| Crystal | Space group | System | Functional | Remark | Total magnetic moment per atom [Bohr magnetons per atom] |
|---|---|---|---|---|---|
| B2 MnPd | Pm-3m | +2.4% biaxial strain in the (001) plane | DFT-HSE06 | not the ground state | 2.37 |